rhombohedral ordered ZnS0.5Te0.5 [R3m], -0.8% equibiaxial strain in (0001)
functional: PBE+D3
remark: doubtful: the gap is so narrow that the bands may be inverted
me*: 0.10 mₑ

tetragonal ordered Ge2.5Si0.5N4 [I-4]
functional: rev-vdW-DF2
me*: 0.24 mₑ

trigonal Zn6Te5Se [P31m]
functional: mBJ
me*: 0.19 mₑ

trigonal ZrHf2O6 [P-3m1], at p = 5 GPa
functional: r²SCAN
me*: 1.08 mₑ

rhombohedral lithium niobate [R3c], +1% [1-100] uniaxial strain, lateral dimensions fixed
functional: GGA-PBE
remark: doubtful
me*: 1.14 mₑ

BiSb3Te6, two-dimensional structure, biaxial in-plane strain ε = +1%
functional: PBE+D3(BJ)
me*: 0.10 mₑ

rock-salt potassium bromide [Fm-3m], at p = 1 GPa
functional: LDA
me*: 0.34 mₑ
lab value: KBr (Fm-3m) at ambient pressure: electron mass = 0.7 m_e (polaron mass, low temperature, cyclotron resonance)

MoO3, sheet
functional: LAK
me*: 0.82 mₑ

tetragonal Hf2BiLiO6 [I-42m], at p = 4 GPa
functional: GGA-PBEsol
me*: 0.45 mₑ

GeSc2Se2Te2 [I-4m2], +2% biaxial strain in the (001) plane, other dimensions held
functional: mBJ
me*: 0.60 mₑ

Rb3K3Cu2O2 [P-4m2]
functional: GGA-PBEsol
remark: doubtful: the gap is so narrow that the bands may be inverted
me*: 0.32 mₑ

rhombohedral Zn3MgCa2O6 [R3]
functional: GGA-PBEsol
me*: 0.25 mₑ

rhombohedral scandium aluminate (ScAlO3) [R32]
functional: GGA-PBE
remark: doubtful
me*: 1.91 mₑ

SrCaPI [Pmm2]
functional: GGA-PBEsol
me*: 0.31 mₑ

CaSeS [Cc]
functional: LDA
remark: doubtful
me*: 0.17 mₑ

In2Al3As5 [R3m], +3% biaxial strain in the (0001) plane
functional: PBE+SOC
me*: 0.05 mₑ

cubic AuYNa2Cl6 [Fm-3m], at p = 4 GPa
functional: GLLB-SC
me*: 0.49 mₑ

Al3GaAs4 [P-43m], +3% biaxial strain in the (111) plane
functional: GGA-PBE
remark: doubtful
me*: 0.14 mₑ

monoclinic Ag4NaCl5 [C2/m]
functional: GFN1-xTB (tight binding)
me*: 2.76 mₑ

cubic HfZnLa2O6 [Fm-3m]
functional: GGA-PBEsol
me*: 0.64 mₑ

hexagonal ordered W0.5Mo0.5Se2 [P-6m2]
functional: GLLB-SC
me*: 0.50 mₑ

tetragonal SnZrSr2O6 [P4/m], +2% (001) biaxial strain, out-of-plane dimension fixed
functional: GGA-PBE
me*: 0.41 mₑ

orthorhombic RbTl5Cl5Br [Pmmm]
functional: GLLB-SC
remark: doubtful
me*: 0.43 mₑ

hexagonal barium calcium tantalate (Ba3CaTa2O9) [P63/mmc]
functional: AM05
me*: 0.86 mₑ

monoclinic SiGeN2O [P21], +2% equibiaxial strain in (100)
functional: GGA-PBE
me*: 0.42 mₑ

monoclinic SnPb4Te5 [C2/m]
functional: PW91
remark: doubtful
me*: 0.13 mₑ

monoclinic BiSb3Se4Te2 [Pm], +3% (001) biaxial strain, out-of-plane dimension fixed
functional: PBE+D3(BJ)
me*: 0.13 mₑ

orthorhombic Al2PbS4 [Cccm]
functional: GGA-PBE
me*: 0.53 mₑ

tetragonal ordered Hf0.5Ti0.5O2 [I-4m2], +1.5% (110) biaxial strain, out-of-plane dimension fixed
functional: RPBE
remark: doubtful
me*: 0.88 mₑ

zinc-blende silicon carbide, uniaxially strained by -1% along [001]
functional: SCAN
remark: doubtful: the result may have an error that comes from the set-up or the analysis
me*: 0.29 mₑ
lab value: unstrained SiC (zincblende, F-43m): electron mass = 0.31 m_e

monoclinic Zn3CdS3Se [Cm]
functional: LDA
me*: 0.12 mₑ

monoclinic AlGaAg2O4 [C2/m], at p = 15 GPa
functional: mBJ
me*: 0.39 mₑ